Calculated properties

reaction of Ti(N(CH₃)₂)4 with SiH₂Cl₂ in the gas phase to give TiH(N(CH₃)₂)3 and SiHCl₂N(CH₃)₂; ωB97X-D3(BJ); reaction entropy at 298 K and 1 bar: 9.2 J/(mol K); zero-point contribution to the reaction enthalpy: 1.1 kJ/mol
gas-phase ligand exchange Pt(CH₃)₂(cod) + TiCl₄ → Pt(CH₃)(cod)Cl + Ti(CH₃)Cl₃, cod: 1,5-cyclooctadiene; ωB97X-D3(BJ); reaction entropy at 298 K and 1 bar: 21.9 J/(mol K); zero-point contribution to the reaction enthalpy: -2.9 kJ/mol
gas-phase insertion ScCp2Cl + SiCl2 → Sc(SiCl3)Cp2; ωB97X-D3(BJ) (remark: the bond is only partly broken in the product); reaction entropy at 298 K and 1 bar: -189.1 J/(mol K); zero-point contribution to the reaction enthalpy: 6.1 kJ/mol
gas-phase chlorination of the Pt precursor MeCpPtMe3 by Al(CH₃)₂Cl to MeCpPtMe2Cl, with Al(CH₃)₃ as coproduct; ωB97X-D3(BJ); reaction entropy at 298 K and 1 bar: -3.2 J/(mol K)
Ti(CH₃)Cl₂ + SiH₃Cl abstraction channel of the gas-phase Ti(CH₃)Cl₃ + SiH₃ reaction; ωB97X-D3(BJ); reaction entropy at 298 K and 1 bar: 23.2 J/(mol K); zero-point contribution to the reaction enthalpy: 5.4 kJ/mol
gas-phase abstraction Ru(CH3)Cp(CO)2 + O → Ru(CH2)Cp(CO)2 + OH; ωB97X-D3(BJ); reaction entropy at 298 K and 1 bar: 38.8 J/(mol K); zero-point contribution to the reaction enthalpy: -15.3 kJ/mol
gas-phase protolysis WH2Cp2 + CH3SH → WH(CH3S)Cp2 + H2; ωB97X-D3(BJ); reaction entropy at 298 K and 1 bar: -52.9 J/(mol K); zero-point contribution to the reaction enthalpy: -10.9 kJ/mol
MoOCl₂ + SiCl₄ abstraction channel of the gas-phase MoOCl₃ + SiCl₃ reaction; ωB97X-D3(BJ); reaction entropy at 298 K and 1 bar: -26.5 J/(mol K); zero-point contribution to the reaction enthalpy: 1.8 kJ/mol
gas-phase abstraction Ta((CH3)3CN)(N(CH3)2)3 + CH3 → Ta(CH3C(CH2)(CH3)N)(N(CH3)2)3 + CH4; ωB97X-D3(BJ); reaction entropy at 298 K and 1 bar: 11.2 J/(mol K); zero-point contribution to the reaction enthalpy: 1.1 kJ/mol
Sc(N(CH₃)₂)3 + Si₂H₆ → Sc(N(CH₃)₂)2(SiH₃) + SiH₃N(CH₃)₂ (silylation, gas phase); ωB97X-D3(BJ); reaction entropy at 298 K and 1 bar: 30.8 J/(mol K); zero-point contribution to the reaction enthalpy: 2.0 kJ/mol
the gas-phase ligand exchange Mo((CH3)3CN)2Cl2 + AlH3 → MoH((CH3)3CN)2Cl + AlH2Cl; ωB97X-D3(BJ); reaction entropy at 298 K and 1 bar: 22.5 J/(mol K); zero-point contribution to the reaction enthalpy: 5.1 kJ/mol
Co(PF₃)₄ + CH₄ abstraction channel of the gas-phase CoH(PF₃)₄ + CH₃ reaction; ωB97X-D3(BJ); reaction entropy at 298 K and 1 bar: 13.3 J/(mol K); zero-point contribution to the reaction enthalpy: 15.7 kJ/mol
Sb(N(CH₃)₂)3 + SiH₄ → Sb(N(CH₃)₂)2(SiH₃) + HN(CH₃)₂ (silylation, gas phase); ωB97X-D3(BJ); reaction entropy at 298 K and 1 bar: 44.2 J/(mol K); zero-point contribution to the reaction enthalpy: 10.6 kJ/mol
gas-phase reaction HfCl4 + SiH3NHSiH3 → Hf(N(SiH3)2)Cl3 + HCl, second reactant: a molecular model of an imide bridge; surface modeled: silicon nitride; ωB97X-D3(BJ); reaction entropy at 298 K and 1 bar: -21.4 J/(mol K)
gas-phase reaction CuCp(NH3) → CuCp + NH3; PBE0-D3(BJ) (remark: this method missed its lab check); reaction entropy at 298 K and 1 bar: 120 J/(mol K)
gas-phase reaction of (η5-C5H5)Ni(NO) with N₂H₄ to form Ni(NH₂NH)(NO) and C5H6; ωB97X-D3(BJ) (remark: spin-contaminated); reaction entropy at 298 K and 1 bar: 39.7 J/(mol K); zero-point contribution to the reaction enthalpy: -7.8 kJ/mol
homogeneous gas-phase protolytic reaction between Ta(CH₃)Cl₂I₂ and HI producing TaCl₂I₃ and CH₄; ωB97X-D3(BJ); reaction entropy at 298 K and 1 bar: -33.8 J/(mol K); zero-point contribution to the reaction enthalpy: 11.8 kJ/mol
Ti(CH₃)Cl₃ + Al(C₂H₅)₃ → Ti(C₂H₅)Cl₃ + Al(C₂H₅)₂(CH₃) (gas-phase ligand exchange); ωB97X-D3(BJ); reaction entropy at 298 K and 1 bar: 20.4 J/(mol K); zero-point contribution to the reaction enthalpy: -0.3 kJ/mol
homogeneous gas-phase protolytic reaction between B(CH₃)₃ and CH₃SH producing B(CH₃)₂(SCH₃) and CH₄; ωB97X-D3(BJ); reaction entropy at 298 K and 1 bar: -27.3 J/(mol K); zero-point contribution to the reaction enthalpy: 6.4 kJ/mol